DFT results

According to r2SCAN+rVV10, monoclinic Ca4 I12 Li1 Na1 Rb2 in P21/c, monoclinic has a net spin moment of 0.00 μ_B/atom. According to r2SCAN meta-GGA, tetragonal Co1 Fe3 Rh4 in P4/mmm, tetragonal has a site magnetic moment (max.) of 3.46 μ_B, a μ_0M_s of 1.79 T, an absolute DOS spin polarization at E_F of 69 % and an energetic preference for ferromagnetism over the lowest-lying alternative ordering of 98 meV per magnetic atom. At the DFT (PBEsol) level, hexagonal Co1 Ge1 H2 U1(11-24) in P63/mmc, hexagonal shows a work function of 3.90 eV. According to r2SCAN meta-GGA, the (109) surface of Co2Ni2Pt5 in I4/mmm (remark: on (109), O next to Co and Pt, H to Pt) has a final-state energy for H2O dissociation onto adjacent sites (r2SCAN) of -0.72 eV. According to r2SCAN meta-GGA, Be2GeSiN4 in Pc has a volumetric mass density of 4.13 g cm⁻³, an E_compound − E_competing phases of 3 meV per atom and an atomization energy per atom of 5.47 eV atom⁻¹. According to HSE06 hybrid DFT, orthorhombic As2 Mg4 O1 in Pnma, orthorhombic has a computed E_g of 1.17 eV. When GaAsO4 (P3121) is measured, the formation enthalpy is -1.739 eV/atom (298 K). According to r2SCAN+rVV10, orthorhombic gallium orthoarsenate in C2221, orthorhombic has a formation energy from the elements of -1.67 eV atom⁻¹. At the HSE06 hybrid DFT level, monoclinic Cu5 Ge1 Ni1 Sn1 in Pm, monoclinic shows a net spin moment of 0.00 μ_B/atom. According to r2SCAN meta-GGA, tetragonal Ga2 Ir1 Ta5 in I4/mcm, tetragonal has a formation energy from the elements of -0.33 eV atom⁻¹. According to r2SCAN meta-GGA, cubic Ni1 Zn3(111) in Pm-3m, cubic (spin polarisation off) has a surface formation energy of 1.12 J/m2. According to r2SCAN meta-GGA, orthorhombic B3 Ga1 Mo1 Ta1 in Cmcm, orthorhombic has a modulus of rigidity (G) of 172 GPa and an E of 423 GPa. At the r2SCAN meta-GGA level, V7O8 in I-42m shows a V/N of 9.9 A^3/atom.